DFT results

1. B₄N₃P(112̄0) slab (P3m1), d_slab = 5.4 Å: DFT-PBEsol mean distance to the nearest neighbour 1.478 Å, distance between the film's outermost nuclei 5.703 Å, shortest distance between two atoms 1.401 Å
2. Ru₅Rh₂ (C2/m): DFT (r2SCAN) shortest distance between two atoms 2.631 Å
3. MnFe₂ (Fmmm): DFT-PBE (remark: doubtful: it includes the strain energy of another functional's geometry) formation energy 0.09 eV/atom
4. Na₄Br₃F (Pm3̄m): vdW-DF-cx hole mass (harmonic mean over directions) 1.880 m_e, shear modulus (Hill average) 14.30 GPa, Young's modulus (Hill average) 35.64 GPa, highest zone-centre vibration of the computed cell 215.9 cm⁻¹, Poisson's ratio (Hill average) 0.246, longitudinal speed of sound in a polycrystal 3.780 km/s